DFT results

Sc$_{6}$Ru$_{5}$Ag [Immm], (001) surface, d$_{slab}$ = 13.5 Å by PBEsol -> surface energy γ 2.2 J/m^2
Zr$_{2}$TiS$_{2}$Se$_{4}$ [P3m1], neutral zirconium on the selenium site (site 2 of 4), cell size N$_{atoms}$ = 36 by GFN1-xTB (tight binding) (remark: doubtful: a label or description may not fit the structure that was computed) -> calculated highest occupied to lowest unoccupied eigenvalue gap 0.000 eV
TaIrSi [Pnma] by LDA -> electronic DOS in a window of about ±0.4 eV centered on the Fermi energy 0.329 states/eV per atom
GeI2 [P-3m1], sheet, 2 layers by rev-vdW-DF2 -> calculated bandgap 2.1 eV
Co$_{2}$AuSn$_{4}$ [R$\bar{3}$m], copper replacing cobalt, 1 of 8 replaced by r2SCAN -> unit cell dimension a 4.187 Å, cell length c 26.97 Å, avg. dopant–NN distance (8 neighbors) 2.696 Å, relative change in volume per atom 0.930 %
MgTi$_{4}$N$_{5}$ [Immm] by HISS -> electronic DOS in a window of about ±0.2 eV centered on the Fermi energy 0.237 states/eV per atom
CaMgLa$_{2}$ [P4/mmm], tantalum replacing calcium, 1 of 8 replaced by PBEsol -> electronic DOS in a window of about ±0.4 eV centered on the Fermi energy 1.255 states/eV per atom
In$_{4}$AlP$_{3}$Sb$_{2}$ [I$\bar{4}$m2], germanium replacing antimony, 1 of 6 replaced by r2SCAN+D3(BJ) -> energy of substitution 0.8 eV
HfIr$_{5}$Al$_{4}$ [P4/mmm] by PBEsol -> incompressibility 244 GPa
HfMn$_{4}$As$_{2}$ [P4$_{2}$/mnm] by PBEsol -> electronic DOS in a window of about ±0.4 eV centered on the Fermi energy 1.018 states/eV per atom, spin polarization around the Fermi energy 6.17 %, largest local magnetic moment (spin contribution) 0.125 μB
CaY2SnO6 [R3], Zn substituting for Ca, 1 in 4 by r2SCAN -> unit cell dimension a 5.647 Å, cell length c 14.92 Å, avg. dopant–NN distance (6 neighbors) 2.368 Å, relative change in volume per atom -1.062 %
Mn$_{8}$FeCoPt$_{6}$ [Fmmm] by vdW-DF2 (remark: not the ground state) -> total magnetic moment per atom 2.1 μ_B/atom
Cs2US4 (cesium uranium sulfide) [#139], Ta dopant on a U site, 1 in 5 by PBEsol -> calculated largest spacing between adjacent energy levels near the Fermi level 0.599 eV, calculated highest occupied to lowest unoccupied eigenvalue gap 0.000 eV
CaPdAgSi2, (100) film, about 10 Å thick, with Au for the outermost Ag by r2SCAN -> calculated bandgap 0.0 eV
HfTiNi2Ge4 [P4mm], Zr substituting for Hf, 1 in 4 by r2SCAN -> energy of substitution -0.3 eV
Ca2ScCu9 [C2/m] by HSE06 -> calculated bandgap 0.0 eV
CsAuTe [Pmma], (001) surface, 14.5 Å film by r2SCAN -> surface energy γ 0.1 J/m^2
NaLi$_{2}$Rh$_{3}$S$_{6}$ [R$\bar{3}$] by SOGGA -> formation energy -0.8 eV per atom
Co$_{2}$Ru$_{4}$Ni$_{6}$Cu$_{3}$ [C2/m] by PBEsol -> formation energy 0.1 eV per atom
PtCu$_{6}$ [I4/mmm], neutral carbon interstitial defect, cell size N$_{atoms}$ = 35 by r2SCAN+SOC -> electronic DOS in a window of about ±0.4 eV centered on the Fermi energy 0.290 states/eV per atom
MnFeCoNi [P3m1] by PBEsol -> unit cell dimension a 2.446 Å, cell length c 7.856 Å, volumetric mass density 9.316 g/cm³, average nearest-neighbor distance 2.385 Å, minimum atomic pair distance r$_{min}$ 2.337 Å
TaNb$_{2}$Ge$_{6}$ [C222], (001) surface, d$_{slab}$ = 20.2 Å by PBEsol -> surface energy γ 2.0 J/m^2
Nb$_{2}$CoNi$_{3}$ [P6$_{3}$/mmc], (10$\bar{1}$0) surface, d$_{slab}$ = 4.1 Å by HISS (remark: doubtful: it includes the strain energy of another functional's geometry) -> surface energy γ 2.2 J/m^2
TiSn$_{2}$TaS$_{8}$, neutral missing sulfur atom (next to 1 Sn and 2 Ta) in a sheet, cell size N$_{atoms}$ = 36 by r2SCAN+SOC (remark: doubtful) -> work function Φ 5.5 eV